DFT results

DFT-HSE06 gives an N vacancy near the interface of SiO2 on GaN(1-100) (0.5 Å into the GaN from interface 1) (remark: one site in one model; a metastable level; includes a wider rearrangement of the stack; this method missed its lab check) a (+2/+1) charge transition level above the VBM of GaN of 1.34 eV.

TASK predicts that interstitial H near the HfO2/GaN(0001) interface (1.1 Å into the amorphous HfO2 from interface 1, the Ga face, (0001), of GaN against HfO2, bonded to 1 O at charge +1, bonded to 1 Ga + 1 Hf at charge -1) (remark: one site in one model; a metastable level in HSE06; the H stays a proton, with its electrons on the stack's own atoms; its depth differs with its charge; the same calculation in HSE06 missed its lab check) has a (0/-1) charge transition level above the VBM of GaN of 0.83 eV.

TASK gives interstitial H near the Al2SiO5/GaN(0001) interface (3.9 Å into GaN, measured from its Ga-face (0001) junction with Al2SiO5 (interface 1), N coordination 1 at defect charge +1, Ga coordination 3 at defect charge -1) (remark: one site in one model; one charge is only metastable; the H stays a proton, with its electrons on the stack's own atoms; the same calculation in HSE06 missed its lab check) a (+1/0) charge transition level above the VBM of GaN of 3.22 eV.

HISS gives interstitial H near the Si3N4/GaN(1-100) interface (d = 3.4 Å from interface 2 into a-Si3N4, bonding: 1 N (q = +1), 1 Si (q = -1)) (remark: one site in one model; not converged with the cell's size; the same calculation in HSE06 missed its lab check) a (+1/-1) charge transition level above the VBM of GaN of 4.04 eV.

DFT-HSE06 gives the V_N + 2H defect close to the Al2O3/GaN(0001) interface (1.5 Å deep in GaN, interface 1, Ga-face (0001) GaN/Al2O3) (remark: one site in one model; a metastable level; the passivant doesn't stay bonded at the defect; the defect moves or rebonds away from this site; includes a wider rearrangement of the stack; its depth differs with its charge; this method missed its lab check) a (+3/+2) charge transition level above the VBM of GaN of 2.75 eV.